DFT (r2SCAN) predicts that substitutional vanadium on the Zn site in GaInO4Zn (R3m) (ordered model, charge +3) has an on-site force constant of V (softest direction) of 34.2 eV/Å², an on-site force constant of V (intermediate direction) of 48.1 eV/Å² and an on-site force constant of V (stiffest direction) of 48.1 eV/Å².
scalar-relativistic r²SCAN gives an isolated pair of neutral B and Sc atoms (lowest electronic state found, spin-unrestricted) an expectation value of S² (1.4 Å apart) of 0.00, an expectation value of S² (1.5 Å apart) of 0.00, an expectation value of S² (1.6 Å apart) of 0.00 and an expectation value of S² (1.8 Å apart) of 6.00.
DFT (r2SCAN) gives InP (F-43m) with Be on 3.12% of the In sites (6.1×10²⁰ cm⁻³) (periodic array of neutral dopants, at the undoped r2SCAN+rVV10 lattice, no spin-orbit coupling) (remark: not checked against measurements) a dopant scattering potential for holes (rms matrix element times cell volume, between states 0.53 Å⁻¹ apart and 0.23 eV from the band edge) of 34 eV Å³.
transition-state theory on ωB97M-V//r²SCAN+rVV10 predicts that (benzene)(1,3-cyclohexadiene)ruthenium adsorbed on methylated amorphous SiO2 (a model of SiOCH), with 2.8 Si-CH3 and 1.4 OH per nm² (1.45 nm² cell) (remark: not checked against measurements; one patch of a glass that a learned potential made; the slab may have a lower form) has a Arrhenius activation energy of molecular desorption (250 °C) of 0.79 eV, a log10 of the rate constant of molecular desorption in s⁻¹ (150 °C) of 8.7, a log10 of the rate constant of molecular desorption in s⁻¹ (250 °C) of 10.5, a log10 of the rate constant of molecular desorption in s⁻¹ (350 °C) of 11.7 and a log10 of the rate constant of molecular desorption in s⁻¹ (450 °C) of 12.5.
DFT (LDA) predicts that rutile TiO2 with 1 Y for Ti and 1 Cl for O in 8 formula units (lowest arrangement found, stress-free, space group Cm, the ideal rutile cell's axes a ≤ b, single domain at 0 K and fixed strain) (remark: the same calculation in r2SCAN+rVV10 missed its lab check; the cell is polar, so this may be a frozen ferroelectric's response; undoped rutile TiO2 comes out much too soft) has a permittivity between fields of ±1 MV/cm (along a) of 66.5, a polarization induced by 1 MV/cm (along a, in the stiffer sense) of 5.78 μC/cm², an energy density stored at 1 MV/cm (along a, in the stiffer sense) of 2.84 J/cm³, a polarization induced by 1 MV/cm (along a, in the softer sense) of 5.82 μC/cm² and an energy density stored at 1 MV/cm (along a, in the softer sense) of 2.81 J/cm³.
ωB97X-D3(BJ) predicts that gaseous MgHCl⁺ (doublet, cation of: chlorohydridomagnesium) has a Hirshfeld charge on the Mg atom of 1.03 e, a Hirshfeld charge on the H atom of 0.20 e, a Hirshfeld charge on the Cl atom of -0.23 e, a Hirshfeld spin population on the Mg atom of 0.18, a Hirshfeld spin population on the H atom of 0.79 and a Hirshfeld spin population on the Cl atom of 0.02.
HSE06 on r²SCAN geometries gives an O atom (bonded to 3 Ga at 1.86 to 1.93 Å) in a-In–Ga–Zn–O with cation ratio In:Ga:Zn = 1:3:2 (defect-free, quenched sample 4) (remark: such values missed their lab check; a learned potential made the glass) a quadrupole coupling C_Q of ¹⁷O of 6.07 MHz.
RPBE//rev-vdW-DF2 gives the reaction Rh(EtCp)* + O* → Rh(cyclo[C(CHCH3)CHCHCHCH])* + OH* on Rh(111) (remark: the barrier may be too low, as DFT didn't follow the whole path) an activation barrier from the separately adsorbed reactants of 1.09 eV.
hybrid DFT (HSE06) gives a regular Si-Si bond near the interface of SiO2 on Si(001) (model 3) (1.6 Å into the Si from interface 1, total charge 0, reaction: Si-Si + H2 → Si-H + H-Si) (remark: one path at one site in one model; not checked against measurements) a reverse barrier of 1.69 eV.
ωB97M-V//ωB97X-D3(BJ) predicts that gaseous MoCl3(OtBu) (name: (tert-butoxo)trichloromolybdenum) has a Mo 4d share of the orbital emptied by vertical ionization of 60 %, a Cl 3p share of the orbital emptied by vertical ionization of 30 %, a O 2p share of the orbital emptied by vertical ionization of 6 % and a root-mean-square radius of the orbital emptied by vertical ionization of 1.7 Å.
DD-RSH-CAM predicts that substitutional Al on the Hf site in m-HfO2 (remark: this method missed its lab check) has a transition level above valence band (+1/-1) of 1.95 eV and a transition level below conduction band (+1/-1) of 4.84 eV.
DD-RSH-CAM gives a N interstitial defect in alpha-O2Te (P4_12_12) (remark: this charge state isn't settled) a distance from the N atom to its nearest neighbour, O (charge +3) of 1.21 Å, a distance from the N atom to its nearest neighbour, O (charge 0) of 1.25 Å and a distance from the N atom to its nearest neighbour, Te (charge -3) of 1.93 Å.
r²SCAN+rVV10 gives polar orthorhombic (Pca21) HfO2 with Y on 6.25% of the cation sites and Nb on 6.25% of the cation sites (stress-free, one quasi-random Hf28Y2Nb2O64 cell, single domain, axis 1 the long one and 3 along the polarization as counted from fluorite) (remark: not checked against measurements) an elastic constant C44 of 95 GPa, an elastic constant C55 of 94 GPa and an elastic constant C66 of 135 GPa.
r²SCAN-D4//ωB97X-D3(BJ) gives the gas-phase ligand exchange Cu(dmap)2 + SiH2Cl2 → Cu(dmap)Cl + SiH2ClOCH(CH2N(CH3)2)(CH3) (dmap: 1-dimethylamino-2-propoxide) (remark: not checked against measurements) a reaction enthalpy at 298 K of -30.7 kJ/mol.
DFT (PBEsol) predicts that CaHfO3 perovskite ((001) film at +3% biaxial strain, space group P21/m, pseudocubic axes a ≤ b) (remark: the same calculation in r2SCAN+rVV10 missed its lab check; r2SCAN+rVV10 missed a lab check of how strain shifts anatase's soft mode) has a soft-mode frequency along a of 92 cm-1, a soft-mode frequency along b of 56 cm-1, a soft-mode frequency along c of 153 cm-1, a soft-mode share of the ionic permittivity along a of 0.42, a soft-mode share of the ionic permittivity along b of 0.78 and a soft-mode share of the ionic permittivity along c of 0.17.
HSE06 on r²SCAN geometries gives Nb-doped ZnO (P63mc, 6.25% of Zn sites substituted, 2.6×10²¹ cm⁻³) (periodic array of neutral dopants, at the undoped r2SCAN lattice, no spin-orbit coupling) (remark: not checked against measurements) a mean energy of the majority-spin Nb d level in the conduction band (above the valence band edge) of 2.77 eV, a bottom of the majority-spin Nb d level in the conduction band (above the valence band edge) of 2.68 eV, a top of the majority-spin Nb d level in the conduction band (above the valence band edge) of 2.88 eV, a filling of the majority-spin Nb d level in the conduction band of 100 % and a share on Nb of the majority-spin Nb d level in the conduction band of 79 %.
r²SCAN+rVV10 gives the reaction OMe* + H* → MeOH (ligand's removal by adsorbed hydrogen; following MeOH → OMe* + H*) on Mo(110) clean surface (1.12 nm² cell) (remark: not checked against measurements) an activation barrier of 1.95 eV, a reverse barrier (from the adsorbed products) of 0.24 eV and an overall barrier (largest rise from any state to a later one, desorption included) of 2.67 eV.
rev-vdW-DF2//r²SCAN+rVV10 gives butanethiol adsorbed on hydroxylated rutile SnO2(110), with 4.7 terminal OH and 4.7 bridging OH per nm² (1.29 nm² cell) (remark: not checked against measurements; sensitive to the slab's thickness) a molecular adsorption energy (negative if bound) of -0.60 eV.
CCSD(T)//ωB97X-D3(BJ) gives dissociative ionization of gas-phase SeOF by electron impact to give SeF⁺ + O + 2e⁻ (remark: not checked against measurements) a thermochemical threshold energy at 0 K of 14.11 eV.
optB88-vdW//r²SCAN+rVV10 predicts that MoCl5 adsorbed on a full inhibitor layer of butanal (bound by butanal → C4H7O* + H*; 3.8 per nm²), less one molecule per cell, on bare TiSi2(001) in the C54 phase (1.57 nm² cell) (remark: not checked against measurements; a better pose may have been missed; the slab has a lower form) has a molecular adsorption energy (negative if bound) of -1.96 eV.
rev-vdW-DF2 predicts that the reaction NiCp(NO)(g) + 2 SiH3CH3(g) → NiSi2(s) + CpH(g) + 3/2 H2(g) + NO(g) + 2 CH4(g) (remark: this method missed its lab check, putting depositions too far uphill) has an electronic reaction energy of -0.90 eV, a reaction free energy with each gas at 1 bar (200 °C) of -2.19 eV, a reaction free energy with each gas at 1 bar (300 °C) of -2.47 eV and a reaction free energy with each gas at 1 bar (400 °C) of -2.74 eV.
r²SCAN + Boltzmann transport predicts that AlB2-type B2V (P6/mmm) (remark: this method missed its lab check) has an electron mean free path at 295 K, as ρλ over the phonon-limited resistivity (along a) of 8.87 nm, an electron mean free path at 295 K, as ρλ over the phonon-limited resistivity (along c) of 9.81 nm, a current-weighted electron mean free path at 295 K (along a) of 9.50 nm and a current-weighted electron mean free path at 295 K (along c) of 10.3 nm.
harmonic transition-state theory on r²SCAN+rVV10//rev-vdW-DF2 gives surface decomposition of CH3CH2C* to CH3CHC* + H* on the Al termination of θ-CuAl2(001) (remark: the same calculation in rev-vdW-DF2 missed its lab check on barriers; the surface itself rearranges) a log10 of the forward rate constant in s⁻¹ (200 °C) of 1.5, a log10 of the forward rate constant in s⁻¹ (300 °C) of 3.5, a log10 of the forward rate constant in s⁻¹ (400 °C) of 5.0 and a log10 of the backward rate constant in s⁻¹ (300 °C, per site at unit coverages) of 7.6.
HSE06 on r²SCAN+rVV10 geometries predicts that antipolar orthorhombic (Pbca) HfO2 with Ce on 6.25% of the cation sites (clamped to the polar phase's (111) plane at +1% biaxial strain, in its own lowest orientation, one quasi-random Hf30Ce2O64 cell) (remark: not checked against measurements) has a theoretical band gap (counting any defect levels) of 4.03 eV.
PBEsol ΔSCF on r²SCAN+rVV10 geometries predicts that a C atom (in C5H5Ru; bonded to H, 2 C and Ru; one of 5 alike) of the adsorbed product of the step N-H* + RuCp2 → N-Ru(C5H5)* + CpH on β-Si3N4(0001) with 6.0 NH2 and 6.0 NH per nm² (coverage 0.67 per nm²) (remark: its lab check passed, but had no case like this; the product may have lower forms) has a core-level C 1s binding energy (from the vacuum level of the adsorbate-free surface, calibrated to one measured line) of 288.98 eV.
PBE0-D3(BJ) gives gaseous CoHF a Co-H distance (centre to ligand) of 1.565 Å, a Co-F distance (centre to ligand) of 1.761 Å, an intrinsic atomic orbital charge on the central Co of 1.21 e and a Bader charge on the central Co of 1.14 e.
transition-state theory on ωB97M(2)//PBE0-D3(BJ) gives the gas-phase reaction GeH3(tBu) → GeH4 + Me2C=CH2 (remark: not checked against measurements) a log10 of the high-pressure rate constant in s⁻¹ (200 °C) of -31.6, a log10 of the high-pressure rate constant in s⁻¹ (300 °C) of -23.7 and a log10 of the high-pressure rate constant in s⁻¹ (400 °C) of -18.2.
DFT (PBEsol) predicts that tetragonal C2Y (I4/mmm) has a lattice constant a of 3.6241 Å and a lattice constant c of 6.1499 Å. When it is measured, a = 3.661, c = 6.173 Å (CaC2 type).
r²SCAN-D4//ωB97X-D3(BJ) gives the gas-phase addition MoO2(acac)2 + SiH4 → MoH(O)(SiH3O)(acac)2 (acac: acetylacetonate) (remark: not checked against measurements) a reaction enthalpy at 298 K of -10.0 kJ/mol.
r²SCAN on HSE06 geometries predicts that the vacancy-P pair (V_C–P_C) in 4H-CSi (4H polytype, charge +2, spin 1/2, on the quasi-cubic site of C and the quasi-cubic site of C, about C1 symmetry, nucleus: Si with 3 C at 1.84 to 1.88 Å, 3.23 Å from the atom with the most spin) (remark: the isotropic part lacks core polarization) has an isotropic ²⁹Si hyperfine coupling a of -111 MHz and an axial ²⁹Si hyperfine coupling b (A∥ = a + 2b) of -19.9 MHz.
HSE06 ΔSCF on r²SCAN+rVV10 geometries predicts that a C atom (bonded to 3 H and C; C-C 1.55 Å; one of 3 alike) of intact adsorbed W(NtBu)2(NMe2)2 on pristine (0001) facet of α-phase Al2O3 (coverage 0.73 per nm²) (remark: not checked against measurements) has a core-level C 1s binding-energy shift (relative to C bonded to 3 H and C in gaseous W(NtBu)2(NMe2)2) of 0.95 eV.
transition-state theory on r²SCAN+rVV10 (no better than guessing on published processes) predicts that the initial uptake of tetrakis(dimethylamido)hafnium after the inhibitor C6H6 (100 Pa; a layer with a one-molecule gap in each cell wherever it stays) on bare W(110) versus amorphous Si3N4 with 4.3 NH2 and 4.3 NH per nm² (precursor at 10 Pa) (remark: this method missed its lab check on sticking probabilities; first steps on ideal surfaces, not a film's selectivity; one patch of a glass that a learned potential made; the slab has a lower form; this approach missed its lab check on selectivity; uptake on W(110) is rough) has a log10 of the uptake rate on W(110) over that on Si3N4 (150 °C) of -0.5, a log10 of the uptake rate on W(110) over that on Si3N4 (250 °C) of -0.8 and a log10 of the uptake rate on W(110) over that on Si3N4 (350 °C) of -0.7.